First-principles data

gas-phase reaction SnCl3(NHEt) → SnCl3 + NHEt by a collision-limit estimate on CCSD(T)//PBE0-D3(BJ) (remark: not checked against measurements) => upper-bound log10 k(p→∞) at 200 °C, with k in s⁻¹ -11.7, upper-bound log10 k(p→∞) at 300 °C, with k in s⁻¹ -6.2, upper-bound log10 k(p→∞) at 400 °C, with k in s⁻¹ -2.4
β-Si₃N₄(0001) slab terminated by 6.0 NH₂ and 6.0 NH per square nanometer of surface, surface N atom (bonded to H and Si, and to Si of the adsorbate; donating an H bond to N; level with the adsorbate-free surface's top heavy atom) beside the adsorbed product of the step N-SiH3* + H → N-SiH2* + H2 (earlier: SiH3(NiPr2) binds at N-H and loses NiPr2 as HNiPr2), at a coverage of 0.67/nm² by PBEsol ΔSCF on r²SCAN+rVV10 geometries (remark: its lab check passed, but had no case like this; the product may have lower forms) => binding energy E_b of the nitrogen 1s level with respect to the vacuum level of the surface without adsorbates (calibrated to one measured line) 401.65 eV, ΔBE(N 1s) vs. the substrate peak 1.10 eV
SiO₂(101) (α-cristobalite, NH₂ coverage 4.9 nm⁻²), reaction BuSH → SBu* + H* (by S-H scission, opening one of the surface's Si-O bonds; BuSH = butanethiol), A = 1.63 nm², P = 10 Pa by transition-state theory on r²SCAN+rVV10 (remark: this method missed its lab check on sticking probabilities; the product can fall back, so it assumes a further step that takes 1 s; the slab has a lower form; the surface is metastable, as it has a lower form; with estimated vibrations) => base-10 logarithm of the per-site net rate in s⁻¹ at 150 °C, assuming no competing reactions -29.8, base-10 logarithm of the per-site net rate in s⁻¹ at 250 °C, assuming no competing reactions -27.0, base-10 logarithm of the per-site net rate in s⁻¹ at 350 °C, assuming no competing reactions -25.1, base-10 logarithm of the per-site net rate in s⁻¹ at 450 °C, assuming no competing reactions -23.8
O_i in amorphous InGaZnO₄ generated with a cooling rate of 270 K/ps, charge -2, as an oxide ion, with O bonded to Zn at 2.11 Å, In at 2.11 Å, In at 2.15 Å, In at 2.30 Å by r²SCAN (remark: a learned potential made the glass) => highest harmonic frequency from a partial Hessian of the defect atoms only 531 1/cm, q_Bader of that O -1.31 e
MoI3 adsorbed on Mo(111) by detailed balance with unit sticking on RPBE//rev-vdW-DF2 (remark: the same calculation in rev-vdW-DF2 missed its lab check on binding energies) => log10(k_d/s⁻¹) for desorption at 200 °C -49.3, log10(k_d/s⁻¹) for desorption at 300 °C -37.5, log10(k_d/s⁻¹) for desorption at 400 °C -29.3
bare Cu(111) surface, reaction [C5H7O2]* + Zr(NMe2)4 → NMe2* + [C5H7O2]Zr(NMe2)3* (Zr(NMe2)4 = tetrakis(dimethylamido)zirconium) at a full inhibitor layer of acetylacetone (enol) (bound by Hacac → C5H7O2* + ½ H2; 2.7 per nm²), less one molecule per cell,, A = 1.48 nm², P = 10 Pa by transition-state theory on r²SCAN+rVV10 (remark: not checked against measurements; a product has no bond to the surface, and might desorb; from a constrained structure, not a true saddle; the product can fall back, so it assumes a further step that takes 1 s; with estimated vibrations) => base-10 logarithm of the per-site net rate in s⁻¹ at 150 °C, assuming no competing reactions 4.1, base-10 logarithm of the per-site net rate in s⁻¹ at 250 °C, assuming no competing reactions 0.7, base-10 logarithm of the per-site net rate in s⁻¹ at 350 °C, assuming no competing reactions -2.2
gas-phase reaction between ScCl₃ and SiCl₃ yielding ScCl₂ and SiCl₄ by abstraction by PBE0-D3(BJ) on a saddle from the learned potential OrbMol-v2 (remark: not checked against measurements; DFT didn't confirm this saddle) => TS electronic energy relative to isolated reactants (doublet surface) -34.5 kJ/mol
reaction Mo(PF3)6* → Mo(PF3)5* + PF3* on Si-terminated tetragonal MoSi2(112) precovered with 15.7 Si per nm², lateral cell area: 1.65 nm² by rev-vdW-DF2 (remark: this method puts whole depositions too far uphill; the surface itself rearranges; the layer rearranges into a lower form than its reference; the search may have missed a lower arrangement of the layer; the layer is metastable) => reaction energy with each species adsorbed separately -0.56 eV
dissociation of TaHCl₄ into TaHCl₃ and Cl in the gas phase by ωB97M-V//ωB97X-D3(BJ) (remark: not checked against measurements) => 0 K bond dissociation energy 3.87 eV
[Au(C₃H₄N₂)(OH)](aq), linear, singlet, ligand bound by 1 ring N, protonated at ring N; ligand, in any protonation state: pyrazole by ωB97M-V/SMD//B3LYP-D4 with no outer waters => IAO charge on Au 0.47 e, intrinsic atomic orbital charge on the pyrazole ligand 0.23 e, net IAO charge on coordinated hydroxide -0.70 e, IAO partial charge of the most positively charged hydrogen atom 0.381 e
wurtzite GaN with Mg on 4.17% of the cation sites and Hf on 4.17% of the cation sites, stress-free, one quasi-random Ga44Mg2Hf2N48 cell, uniform polarization reversal through the layered hexagonal structure by HSE06 on r²SCAN+rVV10 geometries (remark: not checked against measurements) => polarisation switching barrier 418.0 meV per formula unit
Langmuir–Hinshelwood reaction between MoNF₃* and H* giving MoNF₂* and HF* on Mo/N-terminated beta-Mo₂N(001) by RPBE//rev-vdW-DF2 => energy barrier measured from the isolated adsorbed reactants 2.14 eV
Al₅W (P6₃22), (10-12) surface plane, outer planes as cut: AlW/Al2/AlW/Al2 at depths of 0.0/0.5/1.0/1.5 Å by optB88-vdW//rev-vdW-DF2 (remark: not checked against measurements) => surface energy per unit area (at mid-range chemical potentials) 2.17 J m-2
bcc-Mo(110)/B1-TaN(001)/bcc-Mo(110) trilayer with 4 atomic layers of TaN, stacking sequence from the bottom, 7:5:7 surface-cell match, coherency strain at most 0.9%, relative azimuthal rotation of close-packed rows between neighbours 9° then 9° by r²SCAN (remark: an idealized interface) => spacing between the terminal TaN plane and the first plane of the upper Mo 2.51 angstrom, shortest interfacial N-Mo distance, TaN to top Mo 2.28 angstrom, shortest interfacial Ta-Mo distance, TaN to top Mo 2.53 angstrom
Si(100)-2×1 saturated with one NH₂ and one H per dimer (NH₂ groups aligned on one side of the row), band of the Si-H stretch of SiH bonded to three Si (4 modes per cell), A_cell = 1.2 nm² by r²SCAN+rVV10 => average interatomic distance in the bonds that stretch 1.498 angstrom, k_∥ (Cartesian, interatomic, along the bond) 15.5 eV/Å²
EtSH adsorbed on hydroxylated bixbyite In2O3(111), with 3.4 bridging OH per nm², coverage 0.56 per nm², reacted: split into C2H5S (on In) and H (on O), 1 S-H bond opened by RPBE-D3//r²SCAN+rVV10 (remark: not checked against measurements; other products may be lower) => reactive adsorption energy E_ads vs. gas-phase adsorbate (more negative = stronger binding) -1.09 eV